Computed values

compound; space group; theory; remark; lowest zone-center optical phonon frequency (negative if imaginary) [cm-1]
Be3ZnS2Se2; R3m, rhombohedral; DFT-PBEsol; -; 59.54
Ni2ZnGa; P4/mmm, tetragonal; DFT-PBEsol; -; 165.7
VMoNi4; C2/m, monoclinic; PET-OMat-S (machine-learned potential); -; 133.9
CoNi4Al5; P4/m, tetragonal; MACE-MPA-0 (machine-learned potential); -; 125.9
MgCdZn4O6; Cm, monoclinic; DFT-PBE; -; 86.39
ScAl2In3N6; C2/m, monoclinic; PET-MAD-S 1.6 (machine-learned potential); -; 140.4
TaW2N3; P-6m2, hexagonal; DFT-PBE; -; 96.01
Zn3CdCl8; R-3m; rev-vdW-DF2; -; 47.98
In5P4Sb; I-4m2, tetragonal; DFT-PBEsol; -; 33.49
TiPtSiGe; Pmc21, orthorhombic; PET-OMAD-S (machine-learned potential); doubtful: it relaxed to a cell whose proportions differ from the given one's by over 8%; 93.48